DFT results

AlB7P6As2 (space group P3m1, #156) by hybrid DFT (HSE06) => mean density of states in a window of roughly ±0.4 eV centred on E_F 0.123 states/eV per atom
rubidium mercury tin selenide Rb2HgSnSe4 (space group I-42m, #121) by SevenNet-l3i5 (machine-learned potential) => C44 2.62 GPa, Poisson's ratio (Voigt–Reuss–Hill average) 0.337, longitudinal wave velocity of the polycrystalline aggregate 2.119 km/s, polycrystalline shear wave velocity 1.051 km/s, Debye characteristic temperature from elastic data 109.9 K